HfZr3Sb2As2 [P3m1, trigonal], Bi substitutional on As (next to 6 Zr), 1 in every 8 substituted / HSE06 / density of states within about 0.4 eV of the Fermi level: 0.265 states/eV per atom
Au2ZnGa2 [P6_3/mmc, hexagonal], Cd substitutional on Au, 1 in every 12 substituted / rMS-RPBEl / density of states within about 0.4 eV of the Fermi level: 0.342 states/eV per atom
Ta4NiP [P4/mcc] / HSEsol / density of states within about 0.4 eV of the Fermi level: 0.503 states/eV per atom
Mg2Tl [P31m], neutral Tl vacancy (site 2 of 2), 54-atom cell / PBEsol / density of states within about 0.4 eV of the Fermi level: 0.373 states/eV per atom
Ag5BiTe6 [C2/m, monoclinic], neutral Bi on the Te site (site 2 of 2), 36-atom supercell / PBEsol / density of states within about 0.4 eV of the Fermi level: 0.477 states/eV per atom
WC-type NbN [P-6m2], Sb substituting for Nb, 1 in 18 / vdW-DF2 / density of states within about 0.4 eV of the Fermi level: 0.141 states/eV per atom
Nb2WCN2 [P-6m2], S substituting for N, 1 in 8 / r2SCAN / density of states within about 0.4 eV of the Fermi level: 0.244 states/eV per atom
cubic perovskite BaMoO3 [Pm-3m], Se substituting for Mo, 12.5% Se / rev-vdW-DF2 / density of states within about 0.4 eV of the Fermi level: 0.386 states/eV per atom